orthorhombic titanium disilicide (Fddd), Ni in solid solution, chemical-potential range limited by precipitation of the pure elements or by vacancies forming spontaneously, without other compounds as competing phases
functional: PBEsol on r²SCAN geometries
remark: the same calculation in r2SCAN missed its lab check; this route is in doubt
Q (V_Ti mechanism, equilibrium, Ti-rich, from the most stable site): 9.57 eV
activation energy for Ti-vacancy-mediated diffusion at equilibrium under Si-rich conditions, referenced to the most stable site: 5.81 eV

tetragonal dititanium nitride (P42/mnm), Si in solid solution, chemical-potential range limited by precipitation of the pure elements or by vacancies forming spontaneously, without other compounds as competing phases
functional: PBEsol on r²SCAN geometries
remark: the same calculation in r2SCAN missed its lab check
Q (V_Ti mechanism, equilibrium, Ti-rich, from the most stable site): 7.69 eV
activation energy for Ti-vacancy-mediated diffusion at equilibrium under N-rich conditions, referenced to the most stable site: 3.65 eV